{"formula": "gallium arsenide", "case": "vanadium on the Ga site, charge 0, spin 1, about Td symmetry, nucleus: As with 3 Ga at 2.45 to 2.46 Å and 1 V at 2.47 Å, 2.47 Å from the atom with the most spin, mean of 4 alike", "xc": "HSE06", "eQV_zz/h at the ⁷⁵As nucleus [MHz]": -79.4, "EFG asymmetry parameter η": 0.00, "N↑ − N↓ in the atom's Voronoi cell [electrons]": -0.052, "spin-up minus spin-down s occupation in the atom's PAW sphere [electrons]": -0.006, "site-projected net spin of p character (PAW sphere) [electrons]": -0.043, "Nd↑ − Nd↓ in the atom's PAW sphere [electrons]": 0.005}